DFT results

baddeleyite (zirconium dioxide), substitutional La impurity at the Zr site, charge +2, spin 3/2, about C1 symmetry, nucleus: Zr with 7 O at 2.03 to 2.33 Å, 9.43 Å from the atom with the most spin by DD-PBE0 on HSE06 geometries (remark: a lower, rearranged state exists) -> ⁹¹Zr quadrupole coupling constant C<sub>Q</sub> 25.6 MHz, atomic spin population (Voronoi partitioning) 0.006 electrons
HfZrO<sub>4</sub> (HZO) in Pc, #7, substitutional La impurity at the Hf site adjacent to a substitutional W impurity at the Hf site, polar orthorhombic phase, Hf and Zr in alternate (001) planes, charge -1, spin 1, about C1 symmetry, nucleus: Zr with 7 O at 2.01 to 2.34 Å, 3.44 Å from the atom with the most spin by PBEsol on HSE06 geometries (remark: not checked against measurements) -> ⁹¹Zr quadrupole coupling constant C<sub>Q</sub> 18.8 MHz